Calculated properties

1. Ba2Pt (P42/mnm): r²SCAN bulk modulus 26 GPa